Simulation summary

An O atom (bonded to 4 In; 3.44 Å from the defect) at an O vacancy (charge +2; the missing O was bonded to 2 In and 1 Ga; nearest metals In at 2.2 Å, In at 2.3 Å, Ga at 2.8 Å, Ga at 3.3 Å and Ga at 3.5 Å) in amorphous In-Ga oxide (In:Ga = 1:2) was studied in r²SCAN (remark: such values missed their lab check; a learned potential made the glass; includes a lasting rearrangement of the glass), where its ¹⁷O NMR quadrupolar coupling parameter C_Q equals 4.82 MHz and its EFG tensor asymmetry equals 0.15. Within LAK on r2SCAN geometries, an O atom (bonded to 3 Ga; 2.72 Å from the defect) at an O vacancy holding one H (charge -1; as H on metal; the missing O was bonded to 3 Ga; nearest metals Ga at 1.7 Å, Ga at 1.8 Å, Ga at 2.2 Å, In at 3.2 Å and Ga at 3.4 Å) in indium gallium oxide (amorphous, 1 In per 5 Ga) (remark: such values missed their lab check; a learned potential made the glass; metals trap two of the electrons, and in HSE06 such forms are almost never as stable as charge +1) is found to have a ¹⁷O NMR quadrupolar coupling parameter C_Q of 5.86 MHz.